DFT results

At the DFT-r2SCAN level, Sr2IrCuGa4 (space group Amm2) shows an elastic stiffness C44 of 20.5 GPa, an elastic stiffness C55 of 27.8 GPa and an elastic stiffness C66 of 56.0 GPa.
According to r²SCAN+U, Co2(SeO3)F2 (space group No. 62) has an elastic stiffness C44 of 39.6 GPa, an elastic stiffness C55 of 38.4 GPa and an elastic stiffness C66 of 46.2 GPa.
At the DFT-r2SCAN level, half-Heusler NbCoSb shows an elastic stiffness C11 of 272 GPa, an elastic stiffness C12 of 116 GPa and an elastic stiffness C44 of 47.4 GPa.
According to DFT-r2SCAN, MgTi2O5 (magnesium dititanate) (space group No. 63) has an elastic stiffness C11 of 206 GPa, an elastic stiffness C12 of 72.7 GPa, an elastic stiffness C13 of 101 GPa, an elastic stiffness C22 of 151 GPa, an elastic stiffness C23 of 43.4 GPa and an elastic stiffness C33 of 161 GPa.
At the DFT-r2SCAN level, Y5Au (space group C2/m) shows an elastic stiffness C11 of 88.6 GPa, an elastic stiffness C12 of 28.5 GPa, an elastic stiffness C13 of 22.7 GPa, an elastic stiffness C22 of 97.8 GPa, an elastic stiffness C23 of 31.8 GPa and an elastic stiffness C33 of 68.0 GPa.
According to DFT-r2SCAN, Zr2Mn3Ni4 (space group No. 12) has an elastic stiffness C46 of 8.7 GPa.
According to DFT-r2SCAN, YRuRh2B (space group No. 123) has an elastic stiffness C11 of 392 GPa, an elastic stiffness C12 of 105 GPa, an elastic stiffness C13 of 103 GPa, an elastic stiffness C33 of 402 GPa, an elastic stiffness C44 of 93.7 GPa and an elastic stiffness C66 of 83.8 GPa.
At the DFT-r2SCAN level, Ti5NiGa4 (space group No. 123) shows an elastic stiffness C11 of 217 GPa, an elastic stiffness C12 of 77.2 GPa, an elastic stiffness C13 of 101 GPa, an elastic stiffness C33 of 186 GPa, an elastic stiffness C44 of 106 GPa and an elastic stiffness C66 of 59.2 GPa.